Computed values

* SnGe3Se4 [Pm, monoclinic]: LDA lowest optical phonon at the zone centre (negative if imaginary) 35.38 cm⁻¹